First-principles data

formula; symmetry; functional; calculated band-gap energy [eV]
CsTaCl6; R-3; r²SCAN+rVV10; 3.1